Calculated properties

| compound | functional | most stable charge with Fermi level in mid gap [e] |
|---|---|---|
| an adatom of F on free-standing monolayer WSe2 (2H) under 2% biaxial compression | rev-vdW-DF2 | -1 |